First-principles data

With r2SCAN+rVV10, we obtain for the reaction O-AlMeCl* + N2H4 → O-AlCl(NHNH2)* + CH4 (co-reactant's ligand exchange; following O-H* + AlMe2Cl → O-AlMeCl* + CH4; the grafted Al is bonded to one O and one OH of the surface) on (101) surface of α-cristobalite SiO2 with 4.9 Q³ silanols per nm² (1.63 nm² cell) a vacuum-referenced highest occupied level of the unreacted slab of -7.32 eV, a lowest unoccupied energy level of the starting slab with respect to vacuum of -1.82 eV and an out-of-plane dipole moment change per cell from the starting surface to the transition state (outward positive) of 0.65 e Å.